formula & symmetry & method & result \\
\hline
ZnMg2As2 & P3m1 & r²SCAN shifted to the HSE06 gap & zero-frequency electronic refractive index 3.25; optical dielectric constant 10.6; RI at 589 nm 3.79; birefringence Δn at long wavelengths 0.097; optical anisotropy Δn (589 nm) 0.180; direct absorption onset at α = 1 μm⁻¹ 1.55 eV \\
GaNi4Nb & C2/m & r2SCAN & V/N 12.2 Å³ per atom \\
BiNi2SrSb & P2_1/m & r2SCAN & distance between the nearest nickel and antimony atoms 2.53 Å; distance between the nearest nickel and bismuth atoms 2.68 Å; distance between the nearest strontium and nickel atoms 3.21 Å \\
IrNi7 & Fm-3m & r2SCAN & mean Ni Bader volume 10.5 Å3; mean Ir Bader volume 15.9 Å3 \\